Compound; Space group; Case; Method; Result
tetragonal Ga2HfPd; P4/mmm, #123; -; DFT (PBEsol); "bulk resistivity × MFP, directional mean 10.46 10⁻¹⁶ Ω m²; product of resistivity and electron mean free path in the ab plane 9.823 10⁻¹⁶ Ω m²; ρ0 × λ (∥ c) 12.03 10⁻¹⁶ Ω m²; Voigt-Reuss-Hill Poisson ratio ν_VRH 0.318; isotropic aggregate VP 4.464 km s⁻¹; polycrystalline shear wave velocity 2.307 km s⁻¹"
tetragonal AlHfPd2; P4/mmm, #123; -; DFT (PBEsol); "bulk resistivity × MFP, directional mean 8.233 10⁻¹⁶ Ω m²; product of resistivity and electron mean free path in the ab plane 6.699 10⁻¹⁶ Ω m²; ρ0 × λ (∥ c) 15.20 10⁻¹⁶ Ω m²; Voigt-Reuss-Hill Poisson ratio ν_VRH 0.382"
rhombohedral BaPdSi2; R-3m, #166; -; DFT (PBEsol); "bulk resistivity × MFP, directional mean 19.05 10⁻¹⁶ Ω m²; product of resistivity and electron mean free path in the ab plane 15.26 10⁻¹⁶ Ω m²; ρ0 × λ (∥ c) 37.91 10⁻¹⁶ Ω m²; Voigt-Reuss-Hill Poisson ratio ν_VRH 0.333; isotropic aggregate VP 4.543 km s⁻¹; polycrystalline shear wave velocity 2.272 km s⁻¹"
tetragonal CuNiPdSi; I-4m2, #119; same cell size and shape as PdNiCuGa; DFT (PBEsol); "bulk resistivity × MFP, directional mean 8.332 10⁻¹⁶ Ω m²; product of resistivity and electron mean free path in the ab plane 10.01 10⁻¹⁶ Ω m²; ρ0 × λ (∥ c) 6.241 10⁻¹⁶ Ω m²"